Simulation summary

Calculations on antimony incorporated on the zinc sublattice (SbZn) in ZnInGaO4 (R3m) (ordered model, q = +1) with DFT-r2SCAN yield a Sb self-force constant along the softest principal axis of 15.4 eV/Å², an on-site force constant of Sb along the intermediate principal axis of 16.2 eV/Å² and a maximum principal value of the onsite force-constant tensor Φii of the antimony atom of 16.6 eV/Å².

Calculations on Sb on Mg's site in MgO (Fm-3m) (charge +3) with DFT-HSE06 yield an on-site IFC of Sb (isotropic) of 44.2 eV/Å².

With DFT-r2SCAN, we obtain for antimony incorporated on the aluminum sublattice (SbAl) in wurtzite AlN (P63mc) (in the q = -2 charge state) a Sb self-force constant along the softest principal axis of 14.6 eV/Å², an on-site force constant of Sb along the intermediate principal axis of 15.4 eV/Å² and a maximum principal value of the onsite force-constant tensor Φii of the antimony atom of 15.5 eV/Å².

With DFT-r2SCAN, we obtain for antimony incorporated on the phosphorus sublattice (SbP) in cubic GaP (charge state q = 0) an on-site IFC of Sb (isotropic) of 13.0 eV/Å².

Calculations on Sb on C's site in 4H-SiC (P63mc) (4H polytype, hexagonal (h) C site, neutral, 1 unpaired electron) with DFT-HSE06 (remark: from a small supercell, whose images affect the defect strongly) yield a Sb self-force constant along the softest principal axis of 27.1 eV/Å², an on-site force constant of Sb along the intermediate principal axis of 28.0 eV/Å² and a maximum principal value of the onsite force-constant tensor Φii of the antimony atom of 28.3 eV/Å².

Calculations on antimony incorporated on the zinc sublattice (SbZn) in B4 ZnO (in the q = +3 charge state) with DFT-PBEsol yield a Sb self-force constant along the softest principal axis of 29.7 eV/Å², an on-site force constant of Sb along the intermediate principal axis of 35.7 eV/Å² and a maximum principal value of the onsite force-constant tensor Φii of the antimony atom of 35.7 eV/Å².

Calculations on Sb on B's site in zinc-blende BP (F-43m) (charge +2) with DFT-r2SCAN yield an on-site IFC of Sb (isotropic) of 24.0 eV/Å².

Calculations on antimony incorporated on the indium sublattice (SbIn) in zinc-blende InP (F-43m) (+1 charge state with 1 unpaired e⁻) with DFT-r2SCAN yield a Sb self-force constant along the softest principal axis of 8.8 eV/Å², an on-site force constant of Sb along the intermediate principal axis of 8.8 eV/Å² and a maximum principal value of the onsite force-constant tensor Φii of the antimony atom of 8.9 eV/Å².